DFT results

With r2SCAN+rVV10, we obtain for a surface Ta atom (bonded to 5 N, and to C of the adsorbate; 0.6 Å below the adsorbate-free surface's top heavy atom; one of 2 alike) beside reacted CF (split into C (on N and Ta) and F (on Ta)) on bare cubic TaN(100), distorted (coverage 0.65 per nm²) (remark: the thin slab distorts; the surface is metastable, as it has a lower form; other products may be lower) a smallest bond length d(Ta–N) of 2.05 Å, a length of the longest tantalum–nitrogen bond of 2.30 Å and a r(Ta_surf–C_ads) of 2.35 Å.